Computed values

With r2SCAN shifted to the HSE06 gap, we obtain for PbRbPO4 (P21/m, no. 11) a static refractive index n(0) of 1.74, an optical dielectric constant of 3.02, an index of refraction n for 589 nm light of 1.77, a double refraction at long wavelengths of 0.041, an optical birefringence at 589 nm of 0.047 and an Abbe value of 35.
With r2SCAN meta-GGA, we obtain for Pd2RhCa5 (Pbam, no. 55) a volume of 25.7 Å^3/atom.
Calculations on CoAgSe2 (P21/m, no. 11) with r2SCAN meta-GGA yield a 4d-projected local density of states at the Fermi level per eV per silver atom of 0.004, a 3d-projected local density of states at the Fermi level per eV per cobalt atom of 0.034 and a 4p-projected local density of states at the Fermi level per eV per selenium atom of 0.047.
With r2SCAN meta-GGA, we obtain for Ga2Ru3Y (P6/mmm, no. 191) an Y local moment of -0.11 Bohr magnetons and a Ru local moment of 0.90 Bohr magnetons.
Calculations on AlPt6Mn (P4/mmm, no. 123) with r2SCAN meta-GGA yield a K_0 of 236 GPa.
Calculations on Na-ordered P2-Co2NaO4 (Pmmn, no. 59) with r2SCAN+U shifted to the HSE06 gap yield a RI at 589 nm (along a) of 2.75, a n (E ∥ b, λ = 589 nm) of 2.20 and a refractive index n_c at 589 nm of 2.89.
With r2SCAN meta-GGA, we obtain for SrZn2In3 (C2/m) a hyperbolic bandwidth of 0.00 eV and an average interband dielectric loss factor ε″ over the 800–2500 nm band of 52.
Calculations on Ga2BaI8 (C2/m, no. 12) with HSE06 hybrid DFT yield a computed energy band gap of 2.91 eV.
With r2SCAN+U, we obtain for NiLiNa3SeO6 (C2, no. 5) a modulus of the nickel nuclear quadrupole coupling e²Qq/h of 2.62 MHz, a position of the highest-frequency peak in the nickel NQR spectrum of 1.33 MHz, a Se-site V_zz of -1.47 ×10²¹ V/m² and a Se quadrupolar asymmetry parameter η_Q of 0.37.
Calculations on Pd2MgSb (P4/mmm, no. 123) with r2SCAN meta-GGA yield a reflectance at 450 nm of 44 %, a reflectance at 550 nm of 48 %, a reflectance at 633 nm of 58 % and a reflectance at 650 nm of 60 %.
With r2SCAN meta-GGA, we obtain for Cu2Ni5Co2 (C2/m, no. 12) a nearest-neighbour Co–Co distance of 2.42 angstrom, a nearest-neighbour Ni–Ni distance of 2.42 angstrom, a NN Co–Ni separation of 2.44 angstrom and a nearest-neighbour Cu–Cu distance of 2.47 angstrom.
With r2SCAN meta-GGA, we obtain for Zn3Ta14S24 (P1) a plasma frequency ω_p of 0.47 eV, an rms band velocity at the Fermi level of 1.90 ×10⁵ m/s, a ρ_0λ product of 494 ×10⁻¹⁶ Ω m², a minimum plasma energy ħω_p of 0.41 eV, a maximum plasma frequency of 0.50 eV and a resistivity–mean free path product along the best axis of 432 ×10⁻¹⁶ Ω m².
With r2SCAN+rVV10, we obtain for AlSeCl (C2/m) a mean Bader charge on aluminum atoms of 2.31 e, a mean Bader charge on selenium atoms of -1.48 e and a mean Bader charge on chlorine atoms of -0.83 e.
With r2SCAN+rVV10, we obtain for InPS4 (C2/m, no. 12) a stiffness matrix element C44 of 6.9 GPa, a stiffness matrix element C55 of 14.5 GPa, a stiffness matrix element C66 of 28.4 GPa, a stiffness matrix element C15 of 3.5 GPa, a stiffness matrix element C25 of 3.9 GPa and a stiffness matrix element C35 of -2.9 GPa.
With r2SCAN+rVV10, we obtain for RbH2ICl8 (P-1, no. 2) an average Bader volume per Rb atom of 28.8 Å^3, an average Bader volume per H atom of 3.9 Å^3, an average Bader volume per I atom of 16.8 Å^3 and an average Bader volume per Cl atom of 32.1 Å^3.
Calculations on Pt2Ir3La (P6/mmm, no. 191) with r2SCAN meta-GGA yield a volume of 18.1 Å^3/atom.
Calculations on C8H11N4NaO8 (P-1, no. 2) with r2SCAN+rVV10 yield a stiffness matrix element C24 of -1.8 GPa, a stiffness matrix element C25 of 0.5 GPa, a stiffness matrix element C26 of -0.8 GPa, a stiffness matrix element C34 of -10.8 GPa, a stiffness matrix element C35 of 3.3 GPa and a stiffness matrix element C36 of -0.5 GPa.
Calculations on YNi2Si3 (I4/mmm) with r2SCAN meta-GGA yield a wavelength of the reflectance dip of 510 nm and a R at the reflectance dip of 38 %.
With r2SCAN meta-GGA, we obtain for CuCo4 (I4/m, no. 87) a Co-site V_zz of 1.47 ×10²¹ V/m², a Co quadrupolar asymmetry parameter η_Q of 0.19, a modulus of the cobalt nuclear quadrupole coupling e²Qq/h of 15.0 MHz, a position of the highest-frequency peak in the cobalt NQR spectrum of 3.19 MHz, a Cu-site V_zz of -0.95 ×10²¹ V/m² and a Cu quadrupolar asymmetry parameter η_Q of 0.00.
Calculations on SnAuLaS (R-3m, no. 166) with r2SCAN+rVV10 yield a maximum ρλ over the transport axes of 624 ×10⁻¹⁶ Ω m².
With r2SCAN meta-GGA, we obtain for Sn4Pt2La3 (C2/m, no. 12) (remark: metallic, and in good metals electrons carry most of the heat) a B/G of 2.38, a longitudinal wave velocity of 3.59 km/s, a transverse acoustic velocity of 1.87 km/s, a mean acoustic wave velocity of 2.09 km/s, a characteristic Debye temperature Θ of 206 K and a theoretical minimum κ_L of 0.45 W/(m K).
Calculations on Zn4Au3MgCa2 (P-4m2, no. 115) with r2SCAN meta-GGA yield a perceptual lightness L* of 90, a CIELAB red-green coordinate a* of 0.00, a CIE b* of 7 and a C* (CIELAB color) of 7.
With HSE06 hybrid DFT, we obtain for InAuPdHf (F-43m, no. 216) a computed energy band gap of 0.00 eV.
Calculations on Al2Au6Ge (C2/m, no. 12) with r2SCAN meta-GGA yield an Al-site V_zz of 1.85 ×10²¹ V/m², an Al quadrupolar asymmetry parameter η_Q of 0.21, a modulus of the aluminum nuclear quadrupole coupling e²Qq/h of 6.56 MHz, a position of the highest-frequency peak in the aluminum NQR spectrum of 1.95 MHz, a Ge-site V_zz of 7.03 ×10²¹ V/m² and a Ge quadrupolar asymmetry parameter η_Q of 0.20.
With r2SCAN meta-GGA, we obtain for Ru2GeSb (Pmc21, no. 26) a perceptual lightness L* of 75, a CIELAB red-green coordinate a* of -2, a CIE b* of 2 and a C* (CIELAB color) of 3.
With r2SCAN meta-GGA, we obtain for Ca2MnS3 (Pnma) a net magnetization of 0.00 μ_B/atom.
Calculations on Ca2PdCu3As4 (P-4m2) with r2SCAN meta-GGA yield an average Bader volume per Ca atom of 13.8 Å^3, an average Bader volume per Pd atom of 19.6 Å^3, an average Bader volume per Cu atom of 14.3 Å^3 and an average Bader volume per As atom of 22.4 Å^3.
Calculations on Cu3Pd12Ti (P4/mmm, no. 123) with r2SCAN meta-GGA yield a 3d-projected local density of states at the Fermi level per eV per titanium atom of 0.80, a 4d-projected local density of states at the Fermi level per eV per palladium atom of 1.02 and a 3d-projected local density of states at the Fermi level per eV per copper atom of 0.21.
With r2SCAN meta-GGA, we obtain for Ni2ErB2 (C2/c, no. 15) a K_0 of 177 GPa.
With r2SCAN meta-GGA, we obtain for CaCu5-type GdFe5 (P6/mmm) a plasma frequency ω_p of 4.21 eV, an rms band velocity at the Fermi level of 3.80 ×10⁵ m/s, a ρ_0λ product of 13.9 ×10⁻¹⁶ Ω m², a minimum plasma energy ħω_p of 4.09 eV, a maximum plasma frequency of 4.43 eV and a resistivity–mean free path product along the best axis of 11.3 ×10⁻¹⁶ Ω m².
Calculations on BaNiPu2N4 (Cmcm) with r2SCAN meta-GGA yield a 5d-projected local density of states at the Fermi level per eV per barium atom of 0.083, a 3d-projected local density of states at the Fermi level per eV per nickel atom of 0.43, a 6d-projected local density of states at the Fermi level per eV per plutonium atom of 0.092, a 5f-projected local density of states at the Fermi level per eV per plutonium atom of 0.94 and a 2p-projected local density of states at the Fermi level per eV per nitrogen atom of 0.072.
With r2SCAN meta-GGA, we obtain for Pt2InGa (P21/m) a formation enthalpy of -0.68 eV/atom.